When InMg5Y6 (space group Cmmm) is calculated with r²SCAN, the room-temperature resistivity is 48.0 micro-ohm cm.